First-principles data

compound & case & functional & remark & thermochemical threshold at 0 K [eV] \\
\hline
gas-phase dissociative electron attachment e⁻ + V(O)Et3 → V(O)Et2⁻ (rearranged) + C2H5 & - & ωB97M-V//ωB97X-D3(BJ) & not checked against measurements & 0.68 \\
gas-phase ion-pair formation e⁻ + YCl3(py) → YCl2(py)⁺ (rearranged) + Cl⁻ + e⁻ & py: pyridine & PBE0-D3(BJ)//ωB97X-D3(BJ) & not checked against measurements & 7.26 \\
the gas-phase dissociative electron attachment e⁻ + YCl2(NMe2) → YCl2 + NMe2⁻ & - & CCSD(T)//ωB97X-D3(BJ) & not checked against measurements & 3.37 \\
the gas-phase dissociative ionization e⁻ + PH2(NiPr2) → PH(NiPr2) + H⁺ + 2 e⁻ & - & PBE0-D3(BJ)//ωB97X-D3(BJ) & not checked against measurements & 16.58 \\
the gas-phase dissociative electron attachment e⁻ + CoEt(CO)4 → CoEt(CO)3⁻ (rearranged) + CO & - & B2GP-PLYP-D3(BJ)//ωB97X-D3(BJ) & not checked against measurements; the double hybrid and the other functionals disagree; spin-contaminated & 1.54 \\
the gas-phase dissociative electron attachment e⁻ + NbHEt4 → NbHEt3 + C2H5⁻ & - & PBE0-D3(BJ)//ωB97X-D3(BJ) & not checked against measurements & 2.23 \\
the gas-phase ion-pair formation e⁻ + V(NCO)4 → V(NCO)3⁺ + NCO⁻ + e⁻ & - & B2GP-PLYP-D3(BJ)//ωB97X-D3(BJ) & not checked against measurements & 8.17 \\
gas-phase dissociative ionization e⁻ + MoCp(NH2)2 → Mo(NH2)2⁺ + Cp + 2 e⁻ & - & CCSD(T)//ωB97X-D3(BJ) & not checked against measurements; a ground state's spin is unsure & 10.40 \\
the gas-phase dissociative ionization e⁻ + Zr(OMe)4(NCMe) → Zr(OMe)4 + MeCN⁺ + 2 e⁻ & NCMe: acetonitrile & PBE0-D3(BJ)//ωB97X-D3(BJ) & not checked against measurements & 12.05 \\
gas-phase dissociative electron attachment e⁻ + CrCp(CO)2(NO) → CrCp(CO)2⁻ + NO & - & r²SCAN-D4//ωB97X-D3(BJ) & not checked against measurements; the double hybrid and the other functionals disagree; a ground state's spin is unsure & 1.97 \\
the gas-phase ion-pair formation e⁻ + MoOCl(NMe2) → MoOCl⁻ + NMe2⁺ (rearranged) + e⁻ & - & r²SCAN-D4//ωB97X-D3(BJ) & not checked against measurements; a ground state's spin is unsure & 7.98 \\
the gas-phase dissociative ionization e⁻ + Co(CO)(NO)(py) → Co(NO)(py)⁺ (rearranged) + CO + 2 e⁻ & py: pyridine & ωB97M-V//ωB97X-D3(BJ) & not checked against measurements; spin-contaminated; a ground state's spin is unsure & 6.92 \\
AlF2(py)⁺ + F + 2 e⁻ channel of gas-phase electron-impact ionization of AlF3(py) & py: pyridine & CCSD(T)//ωB97X-D3(BJ) & not checked against measurements & 12.77 \\
gas-phase dissociative electron attachment e⁻ + MoCl5(OSiMe3) → MoCl5⁻ + OSiMe3 & - & r²SCAN-D4//ωB97X-D3(BJ) & not checked against measurements & -1.13 \\
gas-phase dissociative electron attachment e⁻ + SeMe(NEt2) → Se(NEt2)⁻ + CH3 & - & ωB97M-V//ωB97X-D3(BJ) & not checked against measurements & 0.73 \\
gas-phase dissociative ionization e⁻ + Mg(NH2)(NHtBu) → Mg(NHtBu)⁺ (rearranged) + NH2 + 2 e⁻ & - & B2GP-PLYP-D3(BJ)//ωB97X-D3(BJ) & not checked against measurements & 10.19 \\
gas-phase dissociative ionization e⁻ + V(O)Et3 → VEt3 + O⁺ + 2 e⁻ & - & B2GP-PLYP-D3(BJ)//ωB97X-D3(BJ) & not checked against measurements & 20.95 \\
the gas-phase dissociative ionization e⁻ + SeMe(NEt2) → Se(NEt2)⁺ + CH3 + 2 e⁻ & - & r²SCAN-D4//ωB97X-D3(BJ) & not checked against measurements & 9.42 \\
gas-phase dissociative ionization e⁻ + AuMe3(PMe3) → AuMe2(PMe3) + CH3⁺ + 2 e⁻ & - & CCSD(T)//ωB97X-D3(BJ) & not checked against measurements & 12.30 \\
gas-phase dissociative ionization e⁻ + Mg(OiPr)2 → Mg(OiPr) + OiPr⁺ (rearranged) + 2 e⁻ & - & PBE0-D3(BJ)//ωB97X-D3(BJ) & not checked against measurements & 9.46 \\
gas-phase dissociative ionization e⁻ + Co(CO)2(NO)(thf) → Co(CO)(NO)(thf) + CO⁺ + 2 e⁻ & thf: tetrahydrofuran & B2GP-PLYP-D3(BJ)//ωB97X-D3(BJ) & not checked against measurements & 15.71 \\
gas-phase dissociative electron attachment e⁻ + VO(OEt)3 → VO(OEt)2 + OEt⁻ & - & PBE0-D3(BJ)//ωB97X-D3(BJ) & not checked against measurements & 1.96 \\
the gas-phase dissociative ionization e⁻ + TaMeCl4 → TaCl4⁺ + CH3 + 2 e⁻ & - & CCSD(T)//ωB97X-D3(BJ) & not checked against measurements & 9.47 \\
the gas-phase dissociative electron attachment e⁻ + Te(NEt2)(OH) → Te(NEt2) + OH⁻ & - & B2GP-PLYP-D3(BJ)//ωB97X-D3(BJ) & not checked against measurements & 0.92 \\
gas-phase ion-pair formation e⁻ + RhCp(NH3) → Rh(NH3)⁺ + Cp⁻ + e⁻ & - & CCSD(T)//ωB97X-D3(BJ) & not checked against measurements & 7.88 \\
the gas-phase dissociative ionization e⁻ + SeCl(NEt2) → Se(NEt2)⁺ + Cl + 2 e⁻ & - & B2GP-PLYP-D3(BJ)//ωB97X-D3(BJ) & not checked against measurements & 9.88 \\
the gas-phase dissociative ionization e⁻ + BCl3(thf) → BCl2(thf)⁺ + Cl + 2 e⁻ & thf: tetrahydrofuran & CCSD(T)//ωB97X-D3(BJ) & not checked against measurements & 9.84 \\
gas-phase dissociative ionization e⁻ + CoCp(py) → Co(py) + Cp⁺ + 2 e⁻ & py: pyridine & ωB97M-V//ωB97X-D3(BJ) & not checked against measurements & 11.86 \\
gas-phase ion-pair formation e⁻ + Mo(acac)3 → Mo(acac)2⁺ + acac⁻ + e⁻ & acac: acetylacetonato & B2GP-PLYP-D3(BJ)//ωB97X-D3(BJ) & not checked against measurements & 7.31 \\
the gas-phase ion-pair formation e⁻ + HfBr(NMe2)3 → HfBr(NMe2)2⁻ + NMe2⁺ (rearranged) + e⁻ & - & B2GP-PLYP-D3(BJ)//ωB97X-D3(BJ) & not checked against measurements & 9.55 \\
gas-phase electron-impact dipolar dissociation of Mo(CO)5(C5H5N) to Mo(CO)5⁻ + C5H5N⁺ + e⁻ & py: pyridine & r²SCAN-D4//ωB97X-D3(BJ) & not checked against measurements & 8.12 \\
the gas-phase dissociative ionization e⁻ + NbCl4(OSiMe3) → NbCl4 + OSiMe3⁺ (rearranged) + 2 e⁻ & - & PBE0-D3(BJ)//ωB97X-D3(BJ) & not checked against measurements & 10.01 \\